Calculated properties

delafossite AgInO$_{2}$ (11$\bar{2}$0), 8.2 Å film by GGA-PBEsol => CBM depth below vacuum 4.60 eV
InGa$_{5}$S$_{6}$, freestanding sheet by PW91 (remark: doubtful) => CBM depth below vacuum 3.87 eV